Computed values

Q: What does r2SCAN+rVV10 give for monoclinic La6BiP2S3 (C2/m) (remark: metallic, and in good metals electrons carry most of the heat)?
A: The B/G ratio is 1.76, the vl is 4.71 km s⁻¹, the transverse acoustic velocity is 2.68 km s⁻¹, the average sound velocity is 2.98 km s⁻¹, the Debye temperature is 292 K and the κ_min is 0.61 W/(m·K).

Q: What does DFT (r2SCAN) give for trigonal Dy2O2(CN2) (P-3m1)?
A: The B/G ratio is 4.80, the vl is 5.04 km s⁻¹, the transverse acoustic velocity is 2.03 km s⁻¹, the average sound velocity is 2.30 km s⁻¹, the Debye temperature is 285 K and the κ_min is 0.88 W/(m·K).

Q: What does DFT (r2SCAN) give for triclinic YSbO4 (P-1)?
A: The B/G ratio is 2.37, the vl is 6.41 km s⁻¹, the transverse acoustic velocity is 3.33 km s⁻¹, the average sound velocity is 3.73 km s⁻¹, the Debye temperature is 478 K and the κ_min is 1.4 W/(m·K).

Q: What does DFT (r2SCAN) give for monoclinic Y5Ag (C2/m) (remark: metallic, and in good metals electrons carry most of the heat)?
A: The B/G ratio is 1.61, the vl is 3.96 km s⁻¹, the transverse acoustic velocity is 2.31 km s⁻¹, the average sound velocity is 2.56 km s⁻¹, the Debye temperature is 245 K and the κ_min is 0.49 W/(m·K).

Task: estimate the DFT (r2SCAN) result for hexagonal Ca2PdCuSb2 (P-6m2) (remark: metallic, and in good metals electrons carry most of the heat).
Answer: B/G ratio 2.03, vl 4.17 km s⁻¹, transverse acoustic velocity 2.27 km s⁻¹, average sound velocity 2.54 km s⁻¹, Debye temperature 261 K and κ_min 0.58 W/(m·K)

Task: estimate the r2SCAN+rVV10 result for monoclinic Rb2Mn2C12O12·2H2O (P21/c).
Answer: B/G ratio 2.22, vl 4.91 km s⁻¹, transverse acoustic velocity 2.61 km s⁻¹, average sound velocity 2.91 km s⁻¹, Debye temperature 389 K and κ_min 1.1 W/(m·K)

Q: What does DFT (r2SCAN) give for tetragonal Y2NiPd3Ge4 (P-4m2) (remark: metallic, and in good metals electrons carry most of the heat)?
A: The B/G ratio is 4.78, the vl is 4.49 km s⁻¹, the transverse acoustic velocity is 1.82 km s⁻¹, the average sound velocity is 2.06 km s⁻¹, the Debye temperature is 235 K and the κ_min is 0.66 W/(m·K).

Task: estimate the DFT (r2SCAN) result for orthorhombic SrCaAu2In4 (Amm2) (remark: metallic, and in good metals electrons carry most of the heat).
Answer: B/G ratio 1.85, vl 3.49 km s⁻¹, transverse acoustic velocity 1.95 km s⁻¹, average sound velocity 2.18 km s⁻¹, Debye temperature 223 K and κ_min 0.49 W/(m·K)

Q: What does r2SCAN+rVV10 give for Cu3MnTe4 (P-43m) (remark: metallic, and in good metals electrons carry most of the heat)?
A: The B/G ratio is 2.64, the vl is 3.02 km s⁻¹, the transverse acoustic velocity is 1.51 km s⁻¹, the average sound velocity is 1.70 km s⁻¹, the Debye temperature is 176 K and the κ_min is 0.41 W/(m·K).

Task: estimate the r2SCAN+U result for cobaltaustinite (CaCo(AsO4)(OH)).
Answer: B/G ratio 2.00, vl 6.23 km s⁻¹, transverse acoustic velocity 3.41 km s⁻¹, average sound velocity 3.80 km s⁻¹, Debye temperature 508 K and κ_min 1.5 W/(m·K)

Task: estimate the DFT (r2SCAN) result for orthorhombic LaV3O9 (C2221).
Answer: B/G ratio 2.03, vl 4.35 km s⁻¹, transverse acoustic velocity 2.37 km s⁻¹, average sound velocity 2.65 km s⁻¹, Debye temperature 312 K and κ_min 0.79 W/(m·K)

Q: What does DFT (r2SCAN) give for tetragonal La4Y5 (I4/mmm) (remark: metallic, and in good metals electrons carry most of the heat)?
A: The B/G ratio is 1.46, the vl is 3.34 km s⁻¹, the transverse acoustic velocity is 2.00 km s⁻¹, the average sound velocity is 2.21 km s⁻¹, the Debye temperature is 200 K and the κ_min is 0.38 W/(m·K).

Q: What does r2SCAN+U give for triclinic Zn2FeV3O11 (P-1)?
A: The B/G ratio is 3.32, the vl is 6.70 km s⁻¹, the transverse acoustic velocity is 3.11 km s⁻¹, the average sound velocity is 3.50 km s⁻¹, the Debye temperature is 453 K and the κ_min is 1.4 W/(m·K).

Q: What does r2SCAN+rVV10 give for monoclinic Sr2CaIn2Sb4 (C2/m) (remark: metallic, and in good metals electrons carry most of the heat)?
A: The B/G ratio is 2.26, the vl is 3.30 km s⁻¹, the transverse acoustic velocity is 1.74 km s⁻¹, the average sound velocity is 1.95 km s⁻¹, the Debye temperature is 183 K and the κ_min is 0.37 W/(m·K).

Task: estimate the DFT (r2SCAN) result for tetragonal NaAg2AsS4 (I-42m).
Answer: B/G ratio 4.21, vl 3.79 km s⁻¹, transverse acoustic velocity 1.61 km s⁻¹, average sound velocity 1.82 km s⁻¹, Debye temperature 189 K and κ_min 0.47 W/(m·K)

Q: What does r2SCAN+rVV10 give for tetragonal Cu2MgSnTe4 (I-42m)?
A: The B/G ratio is 2.58, the vl is 3.72 km s⁻¹, the transverse acoustic velocity is 1.88 km s⁻¹, the average sound velocity is 2.11 km s⁻¹, the Debye temperature is 203 K and the κ_min is 0.44 W/(m·K).

Task: estimate the DFT (r2SCAN) result for Ir2Zn5 (C2/c) (remark: metallic, and in good metals electrons carry most of the heat).
Answer: B/G ratio 2.57, vl 3.98 km s⁻¹, transverse acoustic velocity 2.01 km s⁻¹, average sound velocity 2.26 km s⁻¹, Debye temperature 279 K and κ_min 0.77 W/(m·K)

Task: estimate the DFT (r2SCAN) result for monoclinic Ni2Al5 (C2/c) (remark: metallic, and in good metals electrons carry most of the heat).
Answer: B/G ratio 2.09, vl 6.80 km s⁻¹, transverse acoustic velocity 3.68 km s⁻¹, average sound velocity 4.10 km s⁻¹, Debye temperature 505 K and κ_min 1.3 W/(m·K)

Task: estimate the r2SCAN+rVV10 result for triclinic C17H12FNO (P-1).
Answer: B/G ratio 2.16, vl 3.71 km s⁻¹, transverse acoustic velocity 1.98 km s⁻¹, average sound velocity 2.22 km s⁻¹, Debye temperature 313 K and κ_min 0.96 W/(m·K)

Q: What does DFT (r2SCAN) give for orthorhombic WCoSi (Pnma) (remark: metallic, and in good metals electrons carry most of the heat)?
A: The B/G ratio is 2.04, the vl is 6.12 km s⁻¹, the transverse acoustic velocity is 3.33 km s⁻¹, the average sound velocity is 3.71 km s⁻¹, the Debye temperature is 478 K and the κ_min is 1.3 W/(m·K).

Q: What does DFT (r2SCAN) give for monoclinic TiMn2P12 (C2/c)?
A: The B/G ratio is 1.17, the vl is 8.33 km s⁻¹, the transverse acoustic velocity is 5.27 km s⁻¹, the average sound velocity is 5.80 km s⁻¹, the Debye temperature is 701 K and the κ_min is 1.7 W/(m·K).

Task: estimate the r2SCAN+U result for triclinic BaCo2(P2O7)2 (P-1).
Answer: B/G ratio 1.56, vl 5.43 km s⁻¹, transverse acoustic velocity 3.19 km s⁻¹, average sound velocity 3.53 km s⁻¹, Debye temperature 444 K and κ_min 1.2 W/(m·K)

Q: What does r2SCAN+rVV10 give for monoclinic MnTiSe3 (P21/m)?
A: The B/G ratio is 1.79, the vl is 3.58 km s⁻¹, the transverse acoustic velocity is 2.03 km s⁻¹, the average sound velocity is 2.26 km s⁻¹, the Debye temperature is 241 K and the κ_min is 0.55 W/(m·K).

Q: What does DFT (r2SCAN) give for orthorhombic La3Al2Ge2 (Immm) (remark: metallic, and in good metals electrons carry most of the heat)?
A: The B/G ratio is 1.44, the vl is 4.79 km s⁻¹, the transverse acoustic velocity is 2.88 km s⁻¹, the average sound velocity is 3.18 km s⁻¹, the Debye temperature is 319 K and the κ_min is 0.67 W/(m·K).

Task: estimate the DFT (r2SCAN) result for tetragonal CaTiRh (P4/nmm) (remark: metallic, and in good metals electrons carry most of the heat).
Answer: B/G ratio 3.49, vl 4.15 km s⁻¹, transverse acoustic velocity 1.89 km s⁻¹, average sound velocity 2.13 km s⁻¹, Debye temperature 226 K and κ_min 0.56 W/(m·K)

Task: estimate the r2SCAN+U result for tetragonal K2VO(P2O7) (P4bm).
Answer: B/G ratio 1.67, vl 5.93 km s⁻¹, transverse acoustic velocity 3.42 km s⁻¹, average sound velocity 3.79 km s⁻¹, Debye temperature 466 K and κ_min 1.2 W/(m·K)

Q: What does DFT (r2SCAN) give for brannerite-type MgV2O6 (C2/m)?
A: The B/G ratio is 1.50, the vl is 5.51 km s⁻¹, the transverse acoustic velocity is 3.28 km s⁻¹, the average sound velocity is 3.63 km s⁻¹, the Debye temperature is 482 K and the κ_min is 1.3 W/(m·K).

Task: estimate the r2SCAN+rVV10 result for monoclinic Sr3Zn2As4 (C2/m) (remark: metallic, and in good metals electrons carry most of the heat).
Answer: B/G ratio 1.58, vl 4.36 km s⁻¹, transverse acoustic velocity 2.55 km s⁻¹, average sound velocity 2.83 km s⁻¹, Debye temperature 290 K and κ_min 0.62 W/(m·K)

Task: estimate the DFT (r2SCAN) result for orthorhombic CuTaS3 (Pnma).
Answer: B/G ratio 1.76, vl 3.90 km s⁻¹, transverse acoustic velocity 2.22 km s⁻¹, average sound velocity 2.47 km s⁻¹, Debye temperature 271 K and κ_min 0.63 W/(m·K)

Task: estimate the DFT (r2SCAN) result for tetragonal Ta4CoCu (P4/mcc) (remark: metallic, and in good metals electrons carry most of the heat).
Answer: B/G ratio 2.67, vl 4.68 km s⁻¹, transverse acoustic velocity 2.34 km s⁻¹, average sound velocity 2.62 km s⁻¹, Debye temperature 312 K and κ_min 0.83 W/(m·K)

Task: estimate the DFT (r2SCAN) result for hexagonal ScPdSn (P-62m) (remark: metallic, and in good metals electrons carry most of the heat).
Answer: B/G ratio 2.15, vl 4.89 km s⁻¹, transverse acoustic velocity 2.62 km s⁻¹, average sound velocity 2.92 km s⁻¹, Debye temperature 324 K and κ_min 0.78 W/(m·K)

Task: estimate the r2SCAN+rVV10 result for Ba8Bi5As (I-4) (remark: metallic, and in good metals electrons carry most of the heat).
Answer: B/G ratio 2.14, vl 2.69 km s⁻¹, transverse acoustic velocity 1.44 km s⁻¹, average sound velocity 1.61 km s⁻¹, Debye temperature 139 K and κ_min 0.26 W/(m·K)